Calculated properties

Task: estimate the PET-MAD-S 1.6+D3(BJ) (machine-learned potential) result for CuAg3Zn2Si2S8 in C2, #5.
Answer: shear modulus (Hill average) 19.15 GPa, Young's modulus (Hill average) 52.61 GPa, highest zone-centre vibration of the computed cell 508.0 cm⁻¹, energy of mixing from Cu2ZnSiS4 and Ag2ZnSiS4 in the I-4 structure 3.900 meV/atom, Poisson's ratio (Hill average) 0.373 and longitudinal speed of sound in a polycrystal 4.646 km/s

Task: estimate the SevenNet-l3i5 (machine-learned potential) result for Pb4SnSe2Te3 in C2/m, #12.
Answer: shear modulus (Hill average) 21.49 GPa, Young's modulus (Hill average) 54.94 GPa, elastic constant C11 68.95 GPa, elastic constant C12 23.23 GPa, elastic constant C13 32.58 GPa and elastic constant C33 57.06 GPa

Q: What does PET-OMat-S (machine-learned potential) give for MgZn3Se2TeS in Cm, #8?
A: The shear modulus (Hill average) is 22.84 GPa, the Young's modulus (Hill average) is 59.56 GPa, the highest zone-centre vibration of the computed cell is 315.3 cm⁻¹, the energy of mixing from MgZn3Se2Te2 and MgZn3Se2S2 in the Cmm2 structure is 15.27 meV/atom, the Poisson's ratio (Hill average) is 0.304 and the longitudinal speed of sound in a polycrystal is 4.261 km/s.

Q: What does Stillinger-Weber (force field) give for ordered Cd0.6Zn0.4Te in Cm, #8?
A: The shear modulus (Hill average) is 20.34 GPa, the Young's modulus (Hill average) is 53.33 GPa, the highest zone-centre vibration of the computed cell is 265.4 cm⁻¹, the Poisson's ratio (Hill average) is 0.311, the longitudinal speed of sound in a polycrystal is 3.574 km/s and the transverse speed of sound in a polycrystal is 1.871 km/s.

Q: What does SevenNet-l3i5 (machine-learned potential) give for HfNiGe in F-43m, #216?
A: The shear modulus (Hill average) is 37.16 GPa, the Young's modulus (Hill average) is 102.2 GPa, the elastic constant C11 is 196.6 GPa, the elastic constant C12 is 105.1 GPa, the elastic constant C44 is 32.33 GPa and the Poisson's ratio (Hill average) is 0.374.

Task: estimate the SevenNet-0 (machine-learned potential) result for Li2NbO3 in C2/m.
Answer: shear modulus (Hill average) 43.38 GPa, Young's modulus (Hill average) 111.0 GPa, Poisson's ratio (Hill average) 0.280, longitudinal speed of sound in a polycrystal 5.761 km/s, transverse speed of sound in a polycrystal 3.186 km/s and elastic Debye temperature 490.1 K

Q: What does MACE-MPA-0 (machine-learned potential) give for NiPdTl12 in I4/mmm?
A: The shear modulus (Hill average) is 6.13 GPa, the Young's modulus (Hill average) is 17.19 GPa, the highest zone-centre vibration of the computed cell is 101.2 cm⁻¹, the Poisson's ratio (Hill average) is 0.403, the longitudinal speed of sound in a polycrystal is 1.859 km/s and the transverse speed of sound in a polycrystal is 0.750 km/s.

Task: estimate the PET-MAD-S 1.6 (machine-learned potential) result for Sn2GeSi4C3 in Cm, #8.
Answer: shear modulus (Hill average) 68.71 GPa, Young's modulus (Hill average) 171.8 GPa, highest zone-centre vibration of the computed cell 765.3 cm⁻¹, Poisson's ratio (Hill average) 0.250, longitudinal speed of sound in a polycrystal 6.477 km/s and transverse speed of sound in a polycrystal 3.740 km/s

Q: What does PET-OMAD-S (machine-learned potential) give for Ag3RhPt5 in Fmm2?
A: The shear modulus (Hill average) is 61.99 GPa, the Young's modulus (Hill average) is 168.8 GPa, the highest zone-centre vibration of the computed cell is 194.0 cm⁻¹, the energy of mixing from Rh4Pt5 and Ag4Pt5 in the I4/mmm structure is 48.89 meV/atom, the Poisson's ratio (Hill average) is 0.361 and the longitudinal speed of sound in a polycrystal is 4.106 km/s.

Task: estimate the DFT (PBEsol) result for Sr2FeNbO6 in P21/c, #14 (remark: not the ground state).
Answer: shear modulus (Hill average) 58.03 GPa, Young's modulus (Hill average) 154.2 GPa, largest spin moment on one atom 3.835 μB, Poisson's ratio (Hill average) 0.329, longitudinal speed of sound in a polycrystal 6.343 km/s and transverse speed of sound in a polycrystal 3.203 km/s

Q: What does SevenNet-l3i5 (machine-learned potential) give for ordered Hf0.5Zr1.5S3 in C2/m, #12?
A: The shear modulus (Hill average) is 35.06 GPa, the Young's modulus (Hill average) is 90.57 GPa, the Poisson's ratio (Hill average) is 0.292, the longitudinal speed of sound in a polycrystal is 4.768 km/s, the transverse speed of sound in a polycrystal is 2.586 km/s and the elastic Debye temperature is 314.3 K.

Q: What does MACE-MPA-0 (machine-learned potential) give for CuPd5In2SnSb in Pm?
A: The shear modulus (Hill average) is 23.66 GPa, the Young's modulus (Hill average) is 65.41 GPa, the highest zone-centre vibration of the computed cell is 216.9 cm⁻¹, the Poisson's ratio (Hill average) is 0.383, the longitudinal speed of sound in a polycrystal is 3.680 km/s and the transverse speed of sound in a polycrystal is 1.605 km/s.

Q: What does PET-OMat-S (machine-learned potential) give for BaLa4 in I4/mmm, #139?
A: The shear modulus (Hill average) is 10.71 GPa, the Young's modulus (Hill average) is 26.82 GPa, the elastic constant C11 is 37.06 GPa, the elastic constant C12 is 4.91 GPa, the elastic constant C13 is 12.69 GPa and the elastic constant C33 is 27.51 GPa.

Task: estimate the PET-OMat-S (machine-learned potential) result for TaTiPtAl3 in P63mc, #186.
Answer: shear modulus (Hill average) 86.11 GPa, Young's modulus (Hill average) 217.5 GPa, highest zone-centre vibration of the computed cell 524.4 cm⁻¹, energy of mixing from Ta2PtAl3 and Ti2PtAl3 in the P63/mmc structure 19.28 meV/atom, Poisson's ratio (Hill average) 0.263 and longitudinal speed of sound in a polycrystal 5.480 km/s

Q: What does PET-OMat-S (machine-learned potential) give for Zr5Pt in Cmmm, #65?
A: The shear modulus (Hill average) is 19.64 GPa, the Young's modulus (Hill average) is 55.18 GPa, the highest zone-centre vibration of the computed cell is 205.6 cm⁻¹, the Poisson's ratio (Hill average) is 0.405, the longitudinal speed of sound in a polycrystal is 3.816 km/s and the transverse speed of sound in a polycrystal is 1.526 km/s.

Task: estimate the PET-OMAD-S (machine-learned potential) result for MgAl2Nb6C3 in Cm, #8.
Answer: shear modulus (Hill average) 91.85 GPa, Young's modulus (Hill average) 228.1 GPa, highest zone-centre vibration of the computed cell 669.8 cm⁻¹, energy of mixing from MgNb2C and AlNb2C in the R3m structure 5.422 meV/atom, Poisson's ratio (Hill average) 0.241 and longitudinal speed of sound in a polycrystal 6.527 km/s

Q: What does PET-MAD-S 1.6 (machine-learned potential) give for Hf2TiIr2PdZnIn2 in Amm2, #38?
A: The shear modulus (Hill average) is 67.23 GPa, the Young's modulus (Hill average) is 174.7 GPa, the highest zone-centre vibration of the computed cell is 245.3 cm⁻¹, the energy of mixing from Ti3Ir2PdZnIn2 and Hf3Ir2PdZnIn2 in the Amm2 structure is 5.786 meV/atom, the Poisson's ratio (Hill average) is 0.299 and the longitudinal speed of sound in a polycrystal is 4.314 km/s.

Q: What does PET-OMAD-S (machine-learned potential) give for Y4Ga3Au in Cm, #8?
A: The shear modulus (Hill average) is 28.42 GPa, the Young's modulus (Hill average) is 74.94 GPa, the highest zone-centre vibration of the computed cell is 206.6 cm⁻¹, the Poisson's ratio (Hill average) is 0.319, the longitudinal speed of sound in a polycrystal is 3.954 km/s and the transverse speed of sound in a polycrystal is 2.040 km/s.

Task: estimate the MACE-MPA-0 (machine-learned potential) result for Ti4Nb3MoFe4 in P2/m, #10.
Answer: shear modulus (Hill average) 44.47 GPa, Young's modulus (Hill average) 122.2 GPa, highest zone-centre vibration of the computed cell 302.8 cm⁻¹, Poisson's ratio (Hill average) 0.374, longitudinal speed of sound in a polycrystal 5.589 km/s and transverse speed of sound in a polycrystal 2.504 km/s

Task: estimate the SevenNet-l3i5 (machine-learned potential) result for TlPtAsO6 in P312, #149.
Answer: shear modulus (Hill average) 48.52 GPa, Young's modulus (Hill average) 128.3 GPa, elastic constant C11 236.9 GPa, elastic constant C12 117.7 GPa, elastic constant C13 74.13 GPa and elastic constant C33 137.4 GPa

Q: What does PET-MAD-S 1.6 (machine-learned potential) give for Sn4Hg2Se2STe3 in Pm?
A: The shear modulus (Hill average) is 13.05 GPa, the Young's modulus (Hill average) is 35.17 GPa, the highest zone-centre vibration of the computed cell is 263.9 cm⁻¹, the energy of mixing from Sn4Hg2S3Te3 and Sn4Hg2Se3Te3 in the Pm structure is -1.344 meV/atom, the Poisson's ratio (Hill average) is 0.347 and the longitudinal speed of sound in a polycrystal is 2.937 km/s.

Task: estimate the DFT (PBEsol) result for RbAu3Se2 in P-3m1, #164.
Answer: shear modulus (Hill average) 7.20 GPa, Young's modulus (Hill average) 18.74 GPa, elastic constant C11 30.73 GPa, elastic constant C12 14.74 GPa, elastic constant C13 12.28 GPa and elastic constant C33 14.52 GPa

Task: estimate the PET-MAD-S 1.6 (machine-learned potential) result for RuPtZnAl in F-43m.
Answer: shear modulus (Hill average) 103.3 GPa, Young's modulus (Hill average) 263.1 GPa, elastic constant C11 317.4 GPa, elastic constant C12 131.2 GPa, elastic constant C44 110.8 GPa and Poisson's ratio (Hill average) 0.273

Q: What does PET-OMat-S (machine-learned potential) give for La6In2N in Fm-3m, #225?
A: The shear modulus (Hill average) is 19.38 GPa, the Young's modulus (Hill average) is 49.96 GPa, the elastic constant C11 is 58.70 GPa, the elastic constant C12 is 29.90 GPa, the elastic constant C44 is 23.64 GPa and the Poisson's ratio (Hill average) is 0.289.